Calculated properties

P-4m2 phase of Si3Ge with indium substituted for 6.25% of its germanium atoms (7.5×10²⁰ dopants per cm³), chemically ordered alloy, periodic neutral impurities, r2SCAN lattice of the undoped host, spin-orbit coupling neglected / TASK on r2SCAN geometries (remark: the same calculation in HSE06 missed its lab check) / hole optical effective mass: 0.325 mₑ / unscreened Drude plasma energy: 1.79 eV
Si:Al (Fd-3m, [Al] = 7.7×10²⁰ cm⁻³, 1.56% of Si sites), neutral dopants in a periodic supercell, undoped r2SCAN lattice parameters, without SOC / HSE06 on r2SCAN geometries (remark: this method missed its lab check) / hole optical effective mass: 0.375 mₑ / unscreened Drude plasma energy: 1.69 eV
2H-stacked MoS2 (P63/mmc) in which vanadium substitutes for 4.17% of the molybdenum atoms (impurity density 7.7×10²⁰ cm⁻³), bulk layered compound, periodic impurities in the neutral charge state, lattice vectors from r2SCAN+rVV10 before doping, SOC off / HSE06 on r2SCAN+rVV10 geometries (remark: this method missed its lab check) / hole optical effective mass: 0.807 mₑ / unscreened Drude plasma energy: 1.15 eV
P-4m2 phase of Si3Ge with boron substituted for 2.08% of its silicon atoms (7.5×10²⁰ dopants per cm³), ordered alloy, periodic array of neutral dopants, site beside 4 Si, at the undoped r2SCAN lattice, site symmetry -42m, no spin-orbit coupling / TASK on r2SCAN geometries (remark: the same calculation in HSE06 missed its lab check; another form is close in energy, and other methods may prefer it) / hole optical effective mass: 0.316 mₑ / unscreened Drude plasma energy: 1.81 eV
F-43m SiGe containing 7.3×10²⁰ cm⁻³ of Ga_Ge defects (3.12% of Ge sites), chemically ordered alloy, periodic neutral impurities, r2SCAN lattice of the undoped host, spin-orbit coupling neglected / HSE06 on r2SCAN geometries (remark: this method missed its lab check) / hole optical effective mass: 0.321 mₑ / unscreened Drude plasma energy: 1.78 eV
Si:Ga (Fd-3m, [Ga] = 9.2×10²⁰ cm⁻³, 1.85% of Si sites), neutral dopants in a periodic supercell, undoped r2SCAN lattice parameters, without SOC / LAK on r2SCAN geometries (remark: the same calculation in HSE06 missed its lab check) / hole optical effective mass: 0.394 mₑ / unscreened Drude plasma energy: 1.79 eV
2H-WS2 (P63/mmc) with P on 1% of the S sites (3.7×10²⁰ cm⁻³), bulk layered crystal, periodic array of neutral dopants, at the undoped r2SCAN+rVV10 lattice, no spin-orbit coupling / TASK on r2SCAN+rVV10 geometries (remark: the same calculation in HSE06 missed its lab check) / hole optical effective mass: 0.709 mₑ / unscreened Drude plasma energy: 0.845 eV
F-43m SiGe containing 8.7×10²⁰ cm⁻³ of B_Ge defects (3.7% of Ge sites), chemically ordered alloy, periodic neutral impurities, r2SCAN lattice of the undoped host, spin-orbit coupling neglected / LAK on r2SCAN geometries (remark: the same calculation in HSE06 missed its lab check) / hole optical effective mass: 0.346 mₑ / unscreened Drude plasma energy: 1.86 eV
Si3Ge (P-4m2) with Ga on 4.17% of the Si sites (1.5×10²¹ cm⁻³), ordered alloy, periodic array of neutral dopants, site beside 2 Si and 2 Ge, at the undoped r2SCAN lattice, site symmetry mm2, no spin-orbit coupling / HSE06 on r2SCAN geometries (remark: this method missed its lab check; another form is close in energy, and other methods may prefer it) / hole optical effective mass: 0.366 mₑ / unscreened Drude plasma energy: 2.38 eV
SiGe (F-43m) with Tl on 6.25% of the Si sites (1.5×10²¹ cm⁻³), ordered alloy, periodic array of neutral dopants, at the undoped r2SCAN lattice, no spin-orbit coupling / TASK on r2SCAN geometries (remark: the same calculation in HSE06 missed its lab check; the mass is rough, as the band is strongly mixed) / hole optical effective mass: 0.333 mₑ / unscreened Drude plasma energy: 2.46 eV
F-43m InP containing 6.1×10²⁰ cm⁻³ of Ge_P defects (3.12% of P sites), periodically arranged neutral impurities, cell dimensions from r2SCAN+rVV10 for the undoped crystal, no spin-orbit interaction / TASK on r2SCAN geometries (remark: the same calculation in HSE06 missed its lab check; the mass is rough, as the band is strongly mixed) / hole optical effective mass: 0.503 mₑ / unscreened Drude plasma energy: 1.30 eV
diamond (Fd-3m) with 1.56% of the C atoms replaced by B (2.8×10²¹ cm⁻³), neutral dopants in a periodic supercell, undoped r2SCAN lattice parameters, without SOC / TASK on r2SCAN geometries (remark: the same calculation in HSE06 missed its lab check) / hole optical effective mass: 0.474 mₑ / unscreened Drude plasma energy: 2.84 eV
F-43m SiGe containing 2.2×10²⁰ cm⁻³ of In_Si defects (0.926% of Si sites), chemically ordered alloy, periodic neutral impurities, r2SCAN lattice of the undoped host, spin-orbit coupling neglected / r²SCAN (remark: the same calculation in HSE06 missed its lab check) / hole optical effective mass: 0.302 mₑ / unscreened Drude plasma energy: 0.995 eV
2H-stacked MoS2 (P63/mmc) in which phosphorus substitutes for 1% of the sulfur atoms (impurity density 3.7×10²⁰ cm⁻³), bulk layered compound, periodic impurities in the neutral charge state, lattice vectors from r2SCAN+rVV10 before doping, SOC off / TASK on r2SCAN+rVV10 geometries (remark: the same calculation in HSE06 missed its lab check) / hole optical effective mass: 0.788 mₑ / unscreened Drude plasma energy: 0.803 eV
2H-stacked MoS2 (P63/mmc) in which tantalum substitutes for 4.17% of the molybdenum atoms (impurity density 7.7×10²⁰ cm⁻³), bulk layered compound, periodic impurities in the neutral charge state, lattice vectors from r2SCAN+rVV10 before doping, SOC off / r2SCAN on r2SCAN+rVV10 geometries (remark: the same calculation in HSE06 missed its lab check) / hole optical effective mass: 0.896 mₑ / unscreened Drude plasma energy: 1.09 eV
3C-SiC:B (F-43m, [B] = 1.5×10²¹ cm⁻³, 3.12% of Si sites), neutral dopants in a periodic supercell, undoped r2SCAN lattice parameters, without SOC / TASK on r2SCAN geometries (remark: the same calculation in HSE06 missed its lab check) / hole optical effective mass: 0.675 mₑ / unscreened Drude plasma energy: 1.76 eV
hexagonal MoS2 (2H, P63/mmc) with 12.5% V occupancy of the Mo site (2.3×10²¹ V atoms/cm³), bulk layered compound, periodic impurities in the neutral charge state, lattice vectors from r2SCAN+rVV10 before doping, SOC off / HSE06 on r2SCAN+rVV10 geometries (remark: this method missed its lab check; the band is ill-defined at some k-points) / hole optical effective mass: 0.860 mₑ / unscreened Drude plasma energy: 1.92 eV
F-43m SiGe containing 3.7×10²⁰ cm⁻³ of In_Ge defects (1.56% of Ge sites), chemically ordered alloy, periodic neutral impurities, r2SCAN lattice of the undoped host, spin-orbit coupling neglected / LAK on r2SCAN geometries (remark: the same calculation in HSE06 missed its lab check) / hole optical effective mass: 0.338 mₑ / unscreened Drude plasma energy: 1.22 eV
hexagonal MoSe2 (2H, P63/mmc) with 12.5% Nb occupancy of the Mo site (2.0×10²¹ Nb atoms/cm³), bulk layered compound, periodic impurities in the neutral charge state, lattice vectors from r2SCAN+rVV10 before doping, SOC off / TASK on r2SCAN+rVV10 geometries (remark: the same calculation in HSE06 missed its lab check; the sampled k-points may miss some valleys) / hole optical effective mass: 1.04 mₑ / unscreened Drude plasma energy: 1.63 eV
Si:In (Fd-3m, [In] = 9.2×10²⁰ cm⁻³, 1.85% of Si sites), neutral dopants in a periodic supercell, undoped r2SCAN lattice parameters, without SOC / r²SCAN (remark: the same calculation in HSE06 missed its lab check; the mass is rough, as the band is strongly mixed) / hole optical effective mass: 0.388 mₑ / unscreened Drude plasma energy: 1.81 eV
heavily boron-doped 4H-SiC (P6_3mc) with 1.56% silicon-site substitution (7.6×10²⁰ cm⁻³), r2SCAN cell dimensions of the dopant-free crystal, periodic neutral dopants, h site 4-fold coordinated by C, local point group 3m, spin-orbit effects excluded / TASK on r2SCAN geometries (remark: the same calculation in HSE06 missed its lab check; another form is close in energy, and other methods may prefer it) / hole optical effective mass: 1.04 mₑ / unscreened Drude plasma energy: 0.999 eV
SiGe (F-43m) with Tl on 1.56% of the Ge sites (3.7×10²⁰ cm⁻³), ordered alloy, periodic array of neutral dopants, at the undoped r2SCAN lattice, no spin-orbit coupling / r²SCAN (remark: the same calculation in HSE06 missed its lab check) / hole optical effective mass: 0.319 mₑ / unscreened Drude plasma energy: 1.26 eV
SiGe (F-43m) with In on 3.7% of the Si sites (8.7×10²⁰ cm⁻³), ordered alloy, periodic array of neutral dopants, at the undoped r2SCAN lattice, no spin-orbit coupling / LAK on r2SCAN geometries (remark: the same calculation in HSE06 missed its lab check; the mass is rough, as the band is strongly mixed) / hole optical effective mass: 0.355 mₑ / unscreened Drude plasma energy: 1.84 eV
F-43m SiGe with [Al_Ge] = 1.5×10²¹ cm⁻³ (6.25% of Ge sites), chemically ordered alloy, periodic neutral impurities, r2SCAN lattice of the undoped host, spin-orbit coupling neglected / LAK on r2SCAN geometries (remark: the same calculation in HSE06 missed its lab check) / hole optical effective mass: 0.371 mₑ / unscreened Drude plasma energy: 2.33 eV